First-principles data

| crystal | symmetry | method | remark | energy of mixing from Ba4CaZn and Sr4CaZn in the P4/mmm structure [meV/atom] |
|---|---|---|---|---|
| Ba3Sr5Ca2Zn2 | Imm2 | MS-B86bl | doubtful: it includes the strain energy of another functional's geometry | -4.347 |